Calculated properties

compound & symmetry & functional & remark & result \\
\hline
lanthanum niobium sulfide LaNb7S16 & Pmma, #51 & r2SCAN+rVV10 & the magnetic order is undecided & largest atomic moment 0.41 μB; magnetisation 0.00 T; size of the spin polarisation at Fermi level 4 %; lead of parallel spins over the best other order -1 meV per magnetic atom \\
MnFeAl12 intermetallic & Amm2, #38 & r²SCAN & - & largest atomic moment 1.01 μB; magnetisation 0.00 T; size of the spin polarisation at Fermi level 0.00 % \\
Cu15RhB16Se16S16 & P1 & r2SCANh & - & largest atomic moment 1.15 μB; magnetisation 0.02 T \\
CuMgZnTe3 & P-1 & r2SCAN+rVV10 & - & largest atomic moment 0.19 μB; magnetisation 0.00 T; size of the spin polarisation at Fermi level 0.00 % \\
TiW(PO4)3 & R3c, #161 & r2SCAN+U & - & largest atomic moment 0.46 μB; magnetisation 0.00 T; lead of parallel spins over the best other order -1 meV per magnetic atom \\
barium ruthenium oxide Ba2Ru3O10 & C2/m, #12 & r²SCAN & - & largest atomic moment 1.12 μB; magnetisation 0.01 T; size of the spin polarisation at Fermi level 4 % \\
K2Li3MnO4 & I41/acd & r2SCANh & - & largest atomic moment 3.08 μB; magnetisation 0.00 T; lead of parallel spins over the best other order -7 meV per magnetic atom \\
Co3Ni4Ga5 intermetallic & P-3m1, #164 & r²SCAN & the magnetic order is undecided & largest atomic moment 2.15 μB; magnetisation 0.44 T; size of the spin polarisation at Fermi level 28 %; lead of parallel spins over the best other order 2 meV per magnetic atom \\
titanium tungsten nitride Ti2W3N6 & P63/mcm, #193 & r²SCAN & - & largest atomic moment 0.62 μB; magnetisation 0.20 T; size of the spin polarisation at Fermi level 99 %; lead of parallel spins over the best other order 13 meV per magnetic atom \\
titanium sulfide Ti24S25 & C2, #5 & r²SCAN & the magnetic order is undecided & largest atomic moment 0.54 μB; magnetisation 0.03 T; size of the spin polarisation at Fermi level 21 %; lead of parallel spins over the best other order -1 meV per magnetic atom \\
La2Pt intermetallic & Pnma, #62 & r²SCAN & - & largest atomic moment 0.04 μB; magnetisation 0.03 T; size of the spin polarisation at Fermi level 2 % \\
barium gallium carbide Ba11Ga9C60 & Amm2, #38 & r2SCAN+rVV10 & the magnetic order is undecided & largest atomic moment 0.06 μB; magnetisation 0.01 T; size of the spin polarisation at Fermi level 1 % \\
Na7Pr16CuGeRu7O48 & P-1, #2 & HSE & 4f moments left out; the magnetic order is undecided & largest atomic moment 1.65 μB; magnetisation 0.02 T; lead of parallel spins over the best other order -4 meV per magnetic atom \\
CdMnTeO6 & P312, #149 & r2SCAN+U & the magnetic order is undecided & largest atomic moment 2.62 μB; magnetisation 0.33 T; lead of parallel spins over the best other order 0.0 meV per magnetic atom \\
lithium nickel oxide Li2Ni31O32 & Cmmm, #65 & r2SCAN+U & - & largest atomic moment 1.67 μB; magnetisation 0.04 T; lead of parallel spins over the best other order -104 meV per magnetic atom \\
iron cobalt germanide Fe3Co2Ge3 & Cmcm, #63 & r²SCAN & - & largest atomic moment 2.77 μB; magnetisation 0.00 T; size of the spin polarisation at Fermi level 0.00 % \\